Computed values

Formula  Space group  Case  Functional  Remark  Mean atomic volume [Å³/atom]
orthorhombic Cu<sub>4</sub>Pd<sub>4</sub>La<sub>3</sub>  Immm  -  r2SCAN  -  19.5
orthorhombic W<sub>3</sub>VS<sub>4</sub>Se<sub>4</sub>  Imm2  -  rVV10  -  19.9
orthorhombic Sc<sub>4</sub>GeSe<sub>3</sub>  Fmmm  -  r2SCAN  -  20.6
tetragonal Ni<sub>2</sub>TaAl  P4/mmm  -  r²SCAN+rVV10  -  12.7
NdBiSbO4Br  I4/mmm  -  PBEsol  -  16.8
tetragonal Ni<sub>2</sub>SrP<sub>2</sub>  I4/mmm  +1.2% (110) biaxial strain  rMS-RPBEl  -  17.3
orthorhombic ReWMoNbSe<sub>8</sub>  Pmm2  +1.5% (010) biaxial strain  r²SCAN+D3(BJ)  -  21.1
monoclinic MoZrSe<sub>2</sub>Te<sub>2</sub>  P2/m  -  r²SCAN+rVV10  -  25.7
tetragonal Ge<sub>5</sub>SSe<sub>4</sub>  I4/m  -  PBEsol  -  21.0
Hf2ZrCo  Cmc21  -1.6% uniaxial strain along [100]  HISS  -  19.5
Y2Sn3Si2  C2/m  -  PET-OMat-S (machine-learned potential)  -  23.6
hexagonal InHf<sub>2</sub>O  P6<sub>3</sub>/mmc  -  SevenNet-0 (machine-learned potential)  doubtful: it relaxed to a cell whose proportions differ from the given one's by over 8%  16.5